DFT results

Q: What does r2SCAN+U give for Sr3NiPtO6 (space group R-3c)?
A: The ∂Eg/∂p is 14.2 meV/GPa, the computed dE_g/d ln V is -1.72 eV, the computed rate of change of the minimum vertical gap with the natural logarithm of volume is -2.06 eV, the volume dependence of the magnetic moment, ∂ln m/∂ln V is -0.01 and the bulk modulus B is 121 GPa.

Q: What does r2SCAN+U give for AgCo(SeO4)2 (space group C2/m, no. 12)?
A: The ∂Eg/∂p is 20.7 meV/GPa, the computed dE_g/d ln V is -1.08 eV, the volume dependence of the magnetic moment, ∂ln m/∂ln V is 0.00 and the bulk modulus B is 52.3 GPa.

Q: What does r2SCAN+rVV10 give for C13H9N3O2 (space group P21)?
A: The ∂Eg/∂p is -112 meV/GPa, the computed dE_g/d ln V is 1.37 eV, the computed rate of change of the minimum vertical gap with the natural logarithm of volume is 1.37 eV and the bulk modulus B is 12.2 GPa.

Task: estimate the r2SCAN meta-GGA result for Ba5Ta2O10 (space group Cmc21).
Answer: ∂Eg/∂p -45.8 meV/GPa, computed dE_g/d ln V 3.25 eV, computed rate of change of the minimum vertical gap with the natural logarithm of volume 2.65 eV and bulk modulus B 70.8 GPa

Task: estimate the r2SCAN meta-GGA result for chalcopyrite InGaP2 (space group I-42d).
Answer: ∂Eg/∂p 92.2 meV/GPa, computed dE_g/d ln V -7.13 eV, computed rate of change of the minimum vertical gap with the natural logarithm of volume -7.13 eV and bulk modulus B 77.4 GPa
When Ga0.5In0.5P (alloy, F-43m) is measured, the pressure slope of the gap is 88 meV/GPa.

Task: estimate the r2SCAN meta-GGA result for ordered inverse spinel MgGa2O4 (space group P4_122, no. 91).
Answer: ∂Eg/∂p 43.4 meV/GPa, computed dE_g/d ln V -8.58 eV, computed rate of change of the minimum vertical gap with the natural logarithm of volume -8.75 eV and bulk modulus B 198 GPa
In the lab, MgGa2O4 (spinel, Fd-3m) shows a bulk modulus of 192 GPa (single crystal, 298 K, calculated from measured stiffnesses).

Task: estimate the r2SCAN meta-GGA result for YAgCr2O8 (space group I-4).
Answer: ∂Eg/∂p -18.7 meV/GPa, computed dE_g/d ln V 1.95 eV, computed rate of change of the minimum vertical gap with the natural logarithm of volume 2.08 eV and bulk modulus B 105 GPa

Q: What does r2SCAN meta-GGA give for the yttrium molybdenum oxide Y6MoO12 (space group R-3, no. 148)?
A: The ∂Eg/∂p is -12.2 meV/GPa, the computed dE_g/d ln V is 1.90 eV, the computed rate of change of the minimum vertical gap with the natural logarithm of volume is 2.00 eV and the bulk modulus B is 155 GPa.

Q: What does r2SCAN meta-GGA give for NaBaAgGeS4 (space group I-4, no. 82)?
A: The ∂Eg/∂p is -45.3 meV/GPa, the computed dE_g/d ln V is 1.90 eV, the computed rate of change of the minimum vertical gap with the natural logarithm of volume is 1.90 eV and the bulk modulus B is 41.8 GPa.

Q: What does r2SCAN+rVV10 give for the cadmium zinc selenide CdZnSe2 (space group Pnma, no. 62)?
A: The ∂Eg/∂p is 50.8 meV/GPa, the computed dE_g/d ln V is -2.45 eV, the computed rate of change of the minimum vertical gap with the natural logarithm of volume is -2.45 eV and the bulk modulus B is 48.1 GPa.

Q: What does r2SCAN+rVV10 give for C20H26O16Zn2 (space group P-1)?
A: The ∂Eg/∂p is -76.3 meV/GPa, the computed dE_g/d ln V is 1.66 eV, the computed rate of change of the minimum vertical gap with the natural logarithm of volume is 1.44 eV and the bulk modulus B is 21.8 GPa.

Task: estimate the r2SCAN+U+rVV10 result for the manganese gallium chloride MnGa2Cl8 (space group Pc, no. 7).
Answer: ∂Eg/∂p -41.3 meV/GPa, computed dE_g/d ln V 0.58 eV, computed rate of change of the minimum vertical gap with the natural logarithm of volume 0.54 eV, volume dependence of the magnetic moment, ∂ln m/∂ln V 0.00 and bulk modulus B 14.0 GPa